{"formula": "rhombohedral K3Cu3As2", "sg": "R-3m", "case": "-3% isotropic strain within the (0001) plane", "xc": "SevenNet-0 (machine-learned potential)", "cell volume per atom [Å³ per atom]": 24.4}